First-principles data

Within r2SCAN meta-GGA, Sc6Sb5Se (C2/m) is found to have an electrons per atom (filled shells, Se 4p) of 4.8 and a band centre from the Fermi level (filled shells, Se 4p) of -4.59 eV.
Within r2SCAN meta-GGA, La₅PdIn₄ (P4/mmm) is found to have an electrons per atom (filled shells, La 5d) of 2.1, a band centre from the Fermi level (filled shells, La 5d) of -1.77 eV, an electrons per atom (filled shells, La 4f) of 0.1, a band centre from the Fermi level (filled shells, La 4f) of -1.24 eV, an electrons per atom (filled shells, Pd 4d) of 9.2 and a band centre from the Fermi level (filled shells, Pd 4d) of -3.25 eV.
Zr₄Fe₇Ge₆ (Im3̄m) was studied in r2SCAN meta-GGA, where its electrons per atom (filled shells, Zr 4d) equals 3.2, its band centre from the Fermi level (filled shells, Zr 4d) equals -2.45 eV, its electrons per atom (filled shells, Fe 3d) equals 6.8, its band centre from the Fermi level (filled shells, Fe 3d) equals -2.32 eV, its electrons per atom (filled shells, Ge 4s) equals 1.4 and its band centre from the Fermi level (filled shells, Ge 4s) equals -9.30 eV.
GaSn (Pm3̄m) was studied in r2SCAN meta-GGA, where its electrons per atom (filled shells, Ga 4s) equals 1.5, its band centre from the Fermi level (filled shells, Ga 4s) equals -5.05 eV, its electrons per atom (filled shells, Ga 4p) equals 1.7, its band centre from the Fermi level (filled shells, Ga 4p) equals -4.23 eV, its electrons per atom (filled shells, Sn 5s) equals 1.5 and its band centre from the Fermi level (filled shells, Sn 5s) equals -6.46 eV.
MnRhPdPt (Pmmm) was studied in r2SCAN meta-GGA, where its electrons per atom (filled shells, Mn 3d) equals 5.5, its band centre from the Fermi level (filled shells, Mn 3d) equals -2.88 eV, its electrons per atom (filled shells, Rh 4d) equals 8.4, its band centre from the Fermi level (filled shells, Rh 4d) equals -2.36 eV, its electrons per atom (filled shells, Pd 4d) equals 9.2 and its band centre from the Fermi level (filled shells, Pd 4d) equals -3.34 eV.
Within r²SCAN+rVV10, C₆H₁₄Cl₂N₈Sn (P2₁/c) is found to have an electrons per atom (filled shells, Sn 5s) of 1.1, a band centre from the valence band top (filled shells, Sn 5s) of -6.42 eV, an electrons per atom (filled shells, Sn 5p) of 1.4, a band centre from the valence band top (filled shells, Sn 5p) of -3.52 eV, an electrons per atom (filled shells, C 2p) of 2.9 and a band centre from the valence band top (filled shells, C 2p) of -4.46 eV.
RbAgZn₂Cl₆ (C2/c) was studied in r²SCAN+rVV10, where its electrons per atom (filled shells, Rb 4p) equals 6.0, its band centre from the valence band top (filled shells, Rb 4p) equals -9.21 eV, its electrons per atom (filled shells, Ag 4d) equals 9.9, its band centre from the valence band top (filled shells, Ag 4d) equals -1.66 eV, its electrons per atom (filled shells, Zn 3d) equals 10 and its band centre from the valence band top (filled shells, Zn 3d) equals -5.77 eV.
Within r²SCAN+rVV10, RbCeAuTe₃ (Cmcm) is found to have an electrons per atom (filled shells, Rb 4p) of 6.0, a band centre from the valence band top (filled shells, Rb 4p) of -11.21 eV, an electrons per atom (filled shells, Ce 5d) of 2.3, an electrons per atom (filled shells, Ce 4f) of 1.1, a band centre from the valence band top (filled shells, Ce 4f) of -0.71 eV and an electrons per atom (filled shells, Au 5d) of 9.7.
Within r2SCAN meta-GGA, Sc2Zr4In3 (C2/m) is found to have an electrons per atom (filled shells, In 5p) of 2.5 and a band centre from the Fermi level (filled shells, In 5p) of -2.17 eV.
Nb₄CuGaC₂ (P6̄m2) was studied in r2SCAN meta-GGA, where its electrons per atom (filled shells, Ga 4p) equals 2.1, its band centre from the Fermi level (filled shells, Ga 4p) equals -2.99 eV, its electrons per atom (filled shells, C 2p) equals 3.1 and its band centre from the Fermi level (filled shells, C 2p) equals -4.68 eV.
Within r2SCAN meta-GGA, Y₃Co₁₁B₄ (P6/mmm) is found to have an electrons per atom (filled shells, Y 4d) of 2.3, a band centre from the Fermi level (filled shells, Y 4d) of -2.82 eV, an electrons per atom (filled shells, Co 3d) of 7.8, a band centre from the Fermi level (filled shells, Co 3d) of -2.47 eV, an electrons per atom (filled shells, B 2p) of 2.7 and a band centre from the Fermi level (filled shells, B 2p) of -4.04 eV.
C₈H₁₁ClCuN₂O₃S (P1̄) was studied in r²SCAN+rVV10, where its electrons per atom (filled shells, C 2p) equals 2.9, its band centre from the valence band top (filled shells, C 2p) equals -5.40 eV, its electrons per atom (filled shells, O 2p) equals 4.9, its band centre from the valence band top (filled shells, O 2p) equals -3.51 eV, its electrons per atom (filled shells, S 3p) equals 1.4 and its band centre from the valence band top (filled shells, S 3p) equals -6.83 eV.
Within r²SCAN+rVV10, Ba₂Sr₅Bi₃P₂ (I4/mmm) is found to have an electrons per atom (filled shells, P 3p) of 5.0 and a band centre from the Fermi level (filled shells, P 3p) of -1.30 eV.
Within r2SCAN meta-GGA, CuAg₂Zn₆ (Cmmm) is found to have an electrons per atom (filled shells, Cu 3d) of 9.8, a band centre from the Fermi level (filled shells, Cu 3d) of -3.25 eV, an electrons per atom (filled shells, Ag 4d) of 9.9, a band centre from the Fermi level (filled shells, Ag 4d) of -5.36 eV, an electrons per atom (filled shells, Zn 3d) of 10 and a band centre from the Fermi level (filled shells, Zn 3d) of -7.72 eV.
Within r2SCAN meta-GGA, Sr2Ir2ZnGa (Ibam) is found to have an electrons per atom (filled shells, Ir 5d) of 8.6, a band centre from the Fermi level (filled shells, Ir 5d) of -1.84 eV, an electrons per atom (filled shells, Zn 3d) of 10, a band centre from the Fermi level (filled shells, Zn 3d) of -6.98 eV, an electrons per atom (filled shells, Ga 4s) of 1.3 and a band centre from the Fermi level (filled shells, Ga 4s) of -6.57 eV.
UNiGe (Pnma) was studied in r2SCAN meta-GGA, where its electrons per atom (filled shells, Ge 4s) equals 1.2, its band centre from the Fermi level (filled shells, Ge 4s) equals -9.01 eV, its electrons per atom (filled shells, Ge 4p) equals 2.8 and its band centre from the Fermi level (filled shells, Ge 4p) equals -3.01 eV.
LaMg2Ru (Cmcm) was studied in r2SCAN meta-GGA, where its electrons per atom (filled shells, La 5d) equals 2.6, its band centre from the Fermi level (filled shells, La 5d) equals -1.98 eV, its electrons per atom (filled shells, La 4f) equals 0.3, its band centre from the Fermi level (filled shells, La 4f) equals -1.53 eV, its electrons per atom (filled shells, Ru 4d) equals 7.8 and its band centre from the Fermi level (filled shells, Ru 4d) equals -1.85 eV.
Bi2MnBr8 (C2/m) was studied in r²SCAN+U+rVV10, where its electrons per atom (filled shells, Bi 6s) equals 2.0, its band centre from the valence band top (filled shells, Bi 6s) equals -9.98 eV, its electrons per atom (filled shells, Bi 6p) equals 2.0, its electrons per atom (filled shells, Mn 3d) equals 5.2, its band centre from the valence band top (filled shells, Mn 3d) equals -3.27 eV and its electrons per atom (filled shells, Br 4p) equals 5.4.
Within r2SCAN meta-GGA, CaScZn₁₇ (R3m) is found to have an electrons per atom (filled shells, Sc 3d) of 2.4, a band centre from the Fermi level (filled shells, Sc 3d) of -1.53 eV, an electrons per atom (filled shells, Zn 3d) of 10 and a band centre from the Fermi level (filled shells, Zn 3d) of -7.82 eV.
Within r2SCAN meta-GGA, Sr2IrO3 (Immm) is found to have an electrons per atom (filled shells, Ir 5d) of 7.4, a band centre from the Fermi level (filled shells, Ir 5d) of -2.81 eV, an electrons per atom (filled shells, O 2p) of 5.2 and a band centre from the Fermi level (filled shells, O 2p) of -4.50 eV.
Within r2SCAN meta-GGA, Ti3Rh4Zn (R-3m) is found to have an electrons per atom (filled shells, Ti 3d) of 2.8, a band centre from the Fermi level (filled shells, Ti 3d) of -3.11 eV, an electrons per atom (filled shells, Rh 4d) of 8.4, a band centre from the Fermi level (filled shells, Rh 4d) of -3.56 eV, an electrons per atom (filled shells, Zn 3d) of 10 and a band centre from the Fermi level (filled shells, Zn 3d) of -7.59 eV.
NdBi2O4Cl (P4/mmm) was studied in r2SCAN meta-GGA, where its electrons per atom (filled shells, Nd 5d) equals 1.1, its band centre from the valence band top (filled shells, Nd 5d) equals -2.62 eV, its electrons per atom (filled shells, Bi 6s) equals 1.7, its band centre from the valence band top (filled shells, Bi 6s) equals -8.18 eV, its electrons per atom (filled shells, Bi 6p) equals 1.4 and its band centre from the valence band top (filled shells, Bi 6p) equals -3.20 eV.
Within r2SCAN meta-GGA, La₄Ir₂Sn (Cmcm) is found to have an electrons per atom (filled shells, La 5d) of 2.0, a band centre from the Fermi level (filled shells, La 5d) of -2.27 eV, an electrons per atom (filled shells, La 4f) of 0.2, a band centre from the Fermi level (filled shells, La 4f) of -2.00 eV, an electrons per atom (filled shells, Ir 5d) of 8.0 and a band centre from the Fermi level (filled shells, Ir 5d) of -2.64 eV.
YSc (Cm) was studied in r2SCAN meta-GGA, where its electrons per atom (filled shells, Y 4d) equals 2.2, its band centre from the Fermi level (filled shells, Y 4d) equals -1.01 eV, its electrons per atom (filled shells, Sc 3d) equals 1.7 and its band centre from the Fermi level (filled shells, Sc 3d) equals -0.77 eV.